First-principles data

reaction MoCp2Cl2* → MoCp2Cl* + Cl* on Mo(110) precovered with 9.1 NH per nm², cell cross-section 1.75 nm^2 by harmonic transition-state theory on rev-vdW-DF2 (remark: this method missed its lab check on clean surfaces' barriers; the layer has a lower arrangement that the search missed; the layer rearranges into a higher form than its reference, and a lower one may exist; any barrier to entering the layer is left out; may be too fast, as any rise to the separated fragments isn't counted) → log10 of the probability of reaction per impinging gas molecule at 300 °C, provided the layer does not block it 0.0